Simulation summary

Co4ZnGa3 in R-3m was studied in LDA, where its theoretical VBM–CBM gap equals 0.00 eV.